## (131) In2 Sc1 surface (Cmmm)
r2SCAN results
surface energy: 0.86 J/m2

## (101) Ag2 Si1 Te4 Zn1 surface (I-4)
r²SCAN+rVV10 results
surface energy: 0.41 J/m2

## (21-30) 2H-gallium monoarsenide surface
r2SCAN results
surface energy: 0.64 J/m2
observed: GaAs (F-43m): surface energy = 0.73 J/m² (single crystal, (110) face, indentation bend fracture)

## CaCuAl4 (Cmcm), (021) surface
r²SCAN+rVV10 results
surface energy: 1.25 J/m2

## (114) tetragonal scheelite bismuth vanadium tetraoxide surface
r2SCAN results
remark: perhaps lowered by a distortion
surface energy: 0.49 J/m2

## (101) Ag3 Cd2 surface (C2/m)
r2SCAN results
surface energy: 0.95 J/m2

## (100) Cd1 Ir1 Y4 surface (F-43m)
r2SCAN results
surface energy: 1.20 J/m2

## (130) Hf1 Rh2 Si1 surface (Cmcm)
r2SCAN results
surface energy: 1.88 J/m2

## (101) Ge3 Nb4 Ta1 surface (I4/mcm)
r2SCAN results
surface energy: 1.95 J/m2

## (100) Li1 Mg3 Zn1 surface (Cmcm)
r2SCAN results
surface energy: 0.80 J/m2

## (110) Bi2 In1 O7 Ta1 surface (Imma)
r2SCAN results
remark: perhaps lowered by a distortion
surface energy: 0.92 J/m2

## (312) dihafnium silicide surface (I4/mcm)
r2SCAN results
surface energy: 2.34 J/m2